r2SCAN+U run on Y5W4Mo2O26 (P-1, no. 2) finished: formation energy from the elements = -2.73 eV/atom
r2SCAN run on Lu2Nb3N (P4/nmm, no. 129) finished: formation energy from the elements = -0.62 eV/atom
HSE06 run on CdZnZr2N4 (P3m1, no. 156) finished: average volume per atom = 13.0 Å3/atom
r2SCANh run on PbCd15Ge16N32 (P1, no. 1) finished: formation energy from the elements = -0.08 eV/atom
the study of doping limits (r2SCAN+rVV10, against HSE06's band edges) run on ordered ZnTe0.5Se0.5 (I-42d, no. 122) finished: lowest Fermi level attainable by p-type doping, referenced to the VBM = -0.47 eV, n-type Fermi-level limit below EC = 0.23 eV, larger of the n-type and p-type doping limits = 0.23 eV
r2SCAN run on K7SrAl8O15N (P-1, no. 2) finished: average volume per atom = 14.2 Å3/atom
r2SCAN run on Ta3V4Sn3C5 (R3m) finished: G-modulus = 89 GPa, Young's modulus E = 225 GPa
r2SCAN run on quaternary Heusler MnCoNiGa finished: theoretical bandgap = 0.00 eV
band alignment (HSE06, as a correction to r2SCAN+rVV10) run on DyAg3Te3 (R-3, no. 148), (10-11) surface (remark: a learned potential puts a cut that couldn't be used 0.06 J/m² lower; 4f levels left out) finished: lowest carrier injection barrier from GaAs calculated with the HSE06 hybrid functional = -0.07 eV, HSE06 hole injection barrier from GaAs at the lowest-energy surface = -0.07 eV, E_CBM − E_CBM(GaAs) for the most stable facet in HSE06 = 0.36 eV
r2SCAN+rVV10 run on Ag2MgCl4 (Fd-3m) finished: bulk modulus B0 = 46 GPa
RPBE run on ZnNb35O36 (Pmmm, no. 47), (001) surface finished: nitrogen adsorption energy calculated with the RPBE functional = -2.10 eV
PBEsol run on La2YThN4 (R-3m, no. 166) finished: D_calc = 8.07 g/cc, E_compound − E_competing phases = 28 meV per atom, DOS(EF) = 0.21 per eV per atom
TASK run on YAgO2 (R-3m, no. 166) finished: theoretical bandgap = 3.62 eV
r2SCAN+rVV10 run on Cd2Sn2Sb3P (C2, no. 5) finished: net spin moment = 0.00 μB/atom
the study of doping limits (r2SCAN, against HSE06's band edges) run on YZnAsO (R-3m) finished: lowest Fermi level attainable by p-type doping, referenced to the VBM = -0.96 eV, n-type Fermi-level limit below EC = 0.60 eV
r2SCAN run on Rh2SnAs (P2_1/m, no. 11), (011) surface finished: ΔE_ads of undissociated H2 at the r²SCAN level = -0.13 eV
r2SCAN run on Ti18O17N13 (Amm2, no. 38) finished: D_calc = 3.98 g/cc, E_compound − E_competing phases = 53 meV per atom, cohesive energy per atom = 6.56 eV/atom, DOS(EF) = 0.23 per eV per atom
r2SCAN+rVV10 run on Pd4Pt2Au3Bi (I4/mmm, no. 139) finished: D_calc = 16.38 g/cc, cohesive energy per atom = 4.50 eV/atom, DOS(EF) = 0.412 per eV per atom
r2SCAN run on Y6Hf5N9 (R-3m) finished: theoretical bandgap = 0.00 eV
HSE06 run on NaAgSc2O4 (P-3m1) finished: theoretical Eg (direct) = 4.45 eV
HSE06 run on EuMn3InAl7Te16 (P1) (remark: the magnetic order is undecided) finished: maximum local magnetic moment = 6.95 μ_B, saturation magnetization = 0.15 T, magnetic energy difference ΔE = E_other − EFM (lowest-energy other order) = -2 meV per magnetic atom
r2SCAN run on LaAlBr6 (P-1, no. 2), (010) surface finished: surface energy = 0.02 J/m^2
r2SCAN run on Zr3TeO8 (P2_1/c, no. 14) finished: D_calc = 5.80 g/cc, E_compound − E_competing phases = 26 meV per atom, cohesive energy per atom = 6.56 eV/atom
r2SCAN run on PdTi39N40 (I4/m, no. 87) finished: bulk modulus B0 = 293 GPa